Al4BaO7 in Pmn21, Ga substituting for Al (site 2 of 2), Ga doping level: 6.25%
functional: DFT-r2SCAN
cell parameter a: 12.85 Å
lattice constant b: 5.151 Å
c-axis length: 4.910 Å
mean distance between the dopant and its 4 nearest neighbours: 1.847 Å
volume change per atom: 0.465 %

V2O5 in P-1, As substituting for V (5-fold site), 1 in 8
functional: rVV10
cell parameter a: 4.285 Å
lattice constant b: 6.619 Å
c-axis length: 6.652 Å
mean distance between the dopant and its 5 nearest neighbours: 1.834 Å
volume change per atom: -1.024 %